DFT results

Task: estimate the transition-state theory with Eckart tunneling on ωB97M-V//ωB97X-D3(BJ) result for the gas-phase reaction InCl$_{3}$ + PH$_{3}$ → In(PH$_{2}$)Cl$_{2}$ + HCl (remark: this method missed its lab check on rates).
Answer: log10 of the per-collision reaction probability at 100 °C in the high-pressure limit -12.6, log10 of the per-collision reaction probability at 200 °C in the high-pressure limit -10.8, log10 of the per-collision reaction probability at 300 °C in the high-pressure limit -9.6 and log10 of the per-collision reaction probability at 400 °C in the high-pressure limit -8.7

Q: What does PBEsol (partly with r²SCAN force constants) + T-matrix give for a bromine atom occupying an arsenic lattice site in zinc-blende gallium monoarsenide (in the q = +2 charge state) (remark: not checked against measurements; the defect's scattering is probably a little low; a charged defect's resonance can depend on the cell's size)?
A: The ν$_{res}$, lowest resonant scattering frequency of phonons, sharp or broad, from phase shifts is 2.9 THz.